Calculated properties

We ran r2SCAN meta-GGA on LiFe₂Pd₂ [I4/mmm, no. 139] and found that its theoretical energy band gap is 0.00 eV.
When NaLi₂Cu₃Zn₂Al₆S₁₄ [C222, no. 21] is calculated with HSE06 hybrid DFT, the theoretical energy band gap is 3.13 eV.
We ran G0W0 with spin-orbit coupling on MgCdAs₄ [P2₁/c, no. 14] and found that its theoretical energy band gap is 0.88 eV.
When LiBiMg₇Sn₃O₁₆ [P1, no. 1] is calculated with HSE06 hybrid DFT, the theoretical energy band gap is 3.05 eV.